Computed values

With r2SCAN meta-GGA, we obtain for an In atom (neighbours O at 2.09, 2.11, 2.14, 2.20, 2.23 and 2.37 Å; nearest metal In at 3.02 Å; 4.89 Å from the defect) at an O vacancy (charge +1; the missing O was bonded to 1 Ga and 2 Zn; nearest metals Zn at 1.8 Å, Zn at 2.6 Å, Ga at 3.5 Å, Zn at 3.6 Å and Zn at 3.6 Å) in amorphous InGaZnO4 (remark: not checked against measurements; a learned potential made the glass; it may ionize in a larger cell; this method's Ga and In couplings were 30 to 70% too small in two measured radicals; the isotropic part lacks core polarization; this form is never the stable one in HSE06) a ¹¹⁵In hyperfine tensor average (A_xx + A_yy + A_zz)/3 of 42.4 MHz, an A_min(¹¹⁵In) (hyperfine principal value of smallest magnitude) of 41.1 MHz, a principal hyperfine parameter A_ii of ¹¹⁵In (second largest in magnitude) of 41.3 MHz and a principal hyperfine parameter A_ii of ¹¹⁵In (largest in magnitude) of 44.9 MHz.